{"formula": "In₂AlGa₃Se₄S₂", "case": "2D slab", "xc": "PBEsol", "energy of mixing from InGa2Se2S and InAl2Se2S as such sheets [meV/atom]": -4.306}